| compound | space group | method | result |
|---|---|---|---|
| tetragonal Ta4GaSi | I422, no. 97 | MACE-MPA-0 (machine-learned potential) | bulk modulus 219 GPa |
| tetragonal NbPt2Al3 | P4/mmm, no. 123 | HSE06 | computed band gap 0.0 eV |
| tetragonal Mo2NiSi2 | P4/mbm, no. 127 | HSE06 | density of states within about 0.2 eV of the Fermi level 0.306 states/eV per atom; shear modulus (Hill average) 105.1 GPa; Young's modulus (Hill average) 275.5 GPa; elastic constant C11 367.4 GPa; elastic constant C12 152.2 GPa; elastic constant C13 209.0 GPa |
| monoclinic CsKCd2As2 | C2/m, no. 12 | PBEsol | lattice constant a 7.812 Å; lattice constant b 4.534 Å; lattice constant c 10.70 Å; density 4.791 g/cm³; mean distance to the nearest neighbour 2.978 Å; mean distance from Cs to its 12 nearest neighbours 3.877 Å |